First-principles data

Crystal, Symmetry, System, Method, Remark, Result
IrRh5Se8, #10, (101) facet, RPBE, -, adsorption energy of H by RPBE 0.14 eV; adsorption energy of S by RPBE 0.74 eV; adsorption energy of H less that of S by RPBE -0.60 eV
CuBe, Pm-3m, (210) surface, DFT-r2SCAN, -, work function 4.66 eV
Ta3Cd4SbO14, #166, (20-25) facet, DFT-r2SCAN, -, surface energy 1.54 J/m²
zirconium digermanide (ZrGe2), #65, -, DFT-r2SCAN, -, formation energy -0.55 eV per atom
Cd3(BO3)2, Pnnm, -, DFT-r2SCAN, -, density 5.83 g/cm³; energy above competing phases -11 meV/atom; cohesive energy 4.89 eV/atom
HfSiAs, Pnma, -, DFT-r2SCAN, -, bulk modulus 129 GPa
NbTiTe4, #11, -, r²SCAN+D4, -, exfoliation energy 18.5 meV/Å²; exfoliation energy without the dispersion term 5.9 meV/Å²
Ni4YP4, #123, "(103) facet, no spin", DFT-r2SCAN, -, work function 4.41 eV
Zn3Ni12Hf, #229, -, DFT-r2SCAN, -, largest atomic moment 0.42 μB; magnetisation 0.27 T; size of the spin polarisation at Fermi level 54 %; lead of parallel spins over the best other order 24 meV per magnetic atom
InGaSeS2, P-3m1, (0001) surface, "HSE06, as a correction to r²SCAN+rVV10", about 1.9 eV more on a face of like energy, ionisation energy by HSE06 at the most stable face 5.72 eV; electron affinity by HSE06 3.68 eV
AlGeTe, #166, -, r²SCAN+D4, -, shear modulus 18 GPa; Young's modulus 45 GPa
CuS4O13, #15, -, r²SCAN+U+rVV10, -, formation energy -1.25 eV per atom
Co10Fe2Na3As36, #147, -, DFT-r2SCAN, -, density 6.83 g/cm³; energy above competing phases 4 meV/atom; cohesive energy 3.49 eV/atom; states at Fermi level 0.30 per eV per atom
InMgBaLiSe4, #82, -, DFT-r2SCAN, -, density 4.49 g/cm³; energy above competing phases 30 meV/atom; cohesive energy 3.69 eV/atom
Ir2Fe, #71, neutral Fe vacancy, DFT-r2SCAN, -, change of the net moment by a vacancy -2.06 μB
Cu4Se3, #176, -, DFT-r2SCAN, -, magnetic moment 0.00 μB per atom
CdCu2SiTe2Se2, #42, -, r²SCAN+rVV10, -, volume 24.8 Å³ per atom
Al4Ge9SiO26, #1, -, r²SCAN+rVV10, -, bulk modulus 261 GPa
Ta8IrCr7O32, #2, -, r²SCAN+U, -, volume 10.8 Å³ per atom
Mg8CdMo15O32, Cm, -, r²SCAN+U, -, volume 12.1 Å³ per atom
ReSc4Y7N12, #156, -, r²SCANh, the magnetic order is undecided, magnetic moment 0.08 μB per atom
ZnCdRb2H2Te2, #11, "neutral Zn vacancy, Zn-rich", r²SCAN+rVV10, -, formation energy 0.49 eV
Au3Ta6N2, #193, -, DFT-r2SCAN, -, shear modulus 82 GPa; Young's modulus 221 GPa
Sr3As2S6, #161, -, DFT-HSE06, -, calculated least direct gap 2.96 eV
Sn3Zn2CdN6, #33, -, r²SCAN+rVV10, -, volume 14.0 Å³ per atom
Nb5ZrC6, #12, -, DFT-r2SCAN, -, volume 11.5 Å³ per atom
Co3Si, #225, -, revTPSS, -, magnetic moment 0.91 μB per atom
BaSi5PN9, #8, Cl interstitial, "the study of a defect (r²SCAN, against HSE06's band edges)", -, "defect's formation energy in mid-gap, under the growth that favours it 5.50 eV; mid-gap cost of interstitial Cl from its element 2.35 eV"
ZrHf3N2, #12, (20-1) facet, DFT-r2SCAN, -, work function 3.45 eV
Al3LiNaK5Ge2O12, #1, -, DFT-r2SCAN, -, calculated band gap 3.82 eV
ZrRaO3, #221, -, DFT-HSE06, -, calculated least direct gap 4.84 eV; calculated band gap with spin-orbit coupling 4.65 eV
ReGaCs2N4, #82, (112) facet, r²SCAN+rVV10, -, surface energy 0.75 J/m²